Computed values

Compound, System, Method, Isotropic ¹⁷O hyperfine coupling a [MHz], Axial ¹⁷O hyperfine coupling b (A∥ = a + 2b) [MHz], Quadrupole coupling eQVzz/h of ¹⁷O [MHz], Field-gradient asymmetry η, Net spin on the atom (in its Voronoi cell) [electrons], Net s spin on the atom (in its PAW sphere) [electrons]
monoclinic hafnium oxide, "Lu-on-Hf substitution paired with a C-on-O substitution, charge 0, spin 1/2, on the O site with 3 Hf at a mean 2.08 Å, about C1 symmetry, nucleus: O with 3 Hf at 2.05 to 2.09 Å, 2.76 Å from the atom with the most spin", HSE06, -12.5, -4.53, -0.93, 0.76, 0.029, 0.002